{"compound": "gas-phase oxidative addition MoHCp(CO)2 + CH4 → MoH2(CH3)Cp(CO)2", "method": "transition-state theory with Eckart tunneling on ωB97M-V//ωB97X-D3(BJ)", "remark": "this method missed its lab check on rates; may be far slower at low pressure", "log10 of the reaction efficiency k/k_coll at 100 °C in the high-pressure limit": -5.9, "log10 of the reaction efficiency k/k_coll at 200 °C in the high-pressure limit": -5.6, "log10 of the reaction efficiency k/k_coll at 300 °C in the high-pressure limit": -5.3, "log10 of the reaction efficiency k/k_coll at 400 °C in the high-pressure limit": -5.1}
{"compound": "the gas-phase oxidative addition Rh(Me-amd)(CO)2 + CH3CH2I → Rh(Me-amd)(C2H5)I(CO)2", "system": "Me-amd: N,N'-dimethylacetamidinate", "method": "transition-state theory with Eckart tunneling on ωB97M-V//ωB97X-D3(BJ)", "remark": "this method missed its lab check on rates; may be far slower at low pressure; backside and radical paths weren't searched", "log10 of the reaction efficiency k/k_coll at 100 °C in the high-pressure limit": -29.0, "log10 of the reaction efficiency k/k_coll at 200 °C in the high-pressure limit": -24.1, "log10 of the reaction efficiency k/k_coll at 300 °C in the high-pressure limit": -21.0, "log10 of the reaction efficiency k/k_coll at 400 °C in the high-pressure limit": -18.7}
{"compound": "the gas-phase oxidative addition IrCl(CO)2 + CH3OH → IrH(CH3O)Cl(CO)2", "method": "transition-state theory with Eckart tunneling on ωB97M-V//ωB97X-D3(BJ)", "remark": "this method missed its lab check on rates; may be far slower at low pressure; the pair may be trapped as a complex", "log10 of the reaction efficiency k/k_coll at 100 °C in the high-pressure limit": -10.4, "log10 of the reaction efficiency k/k_coll at 200 °C in the high-pressure limit": -9.4, "log10 of the reaction efficiency k/k_coll at 300 °C in the high-pressure limit": -8.7, "log10 of the reaction efficiency k/k_coll at 400 °C in the high-pressure limit": -8.2}
{"compound": "gas-phase oxidative addition Mo(EtCp)2 + NH3 → MoH(EtCp)2(NH2)", "method": "transition-state theory with Eckart tunneling on ωB97M-V//ωB97X-D3(BJ)", "remark": "this method missed its lab check on rates; needs a change of spin, so may be far slower; another path, which needs no crossing of spins, may set the rate; may be far slower at low pressure", "log10(k∞/k_coll) at 100 °C on the singlet surface": -16.3, "log10(k∞/k_coll) at 200 °C on the singlet surface": -14.2, "log10(k∞/k_coll) at 300 °C on the singlet surface": -12.7, "log10(k∞/k_coll) at 400 °C on the singlet surface": -11.6}
{"compound": "metathesis reaction BCl₂CH₃ + Al(CH₃)₃ → BCl(CH₃)₂ + Al(CH₃)₂Cl in the gas phase", "method": "transition-state theory with Eckart tunneling on ωB97M-V//ωB97X-D3(BJ)", "remark": "not checked against measurements; overstated, as the saddle lies below the reactants", "log10 of the reaction efficiency k/k_coll at 100 °C in the high-pressure limit": -5.2, "log10 of the reaction efficiency k/k_coll at 200 °C in the high-pressure limit": -5.3, "log10 of the reaction efficiency k/k_coll at 300 °C in the high-pressure limit": -5.3, "log10 of the reaction efficiency k/k_coll at 400 °C in the high-pressure limit": -5.2}